Simulation summary

According to r²SCAN, a (10-10)-oriented slab of BaCa3Pd (about 14 Å thick (on the ordered crystal's own axes)) has a density of states N(E) averaged over approximately E_F ± 0.2 eV of 0.881 states/eV per atom.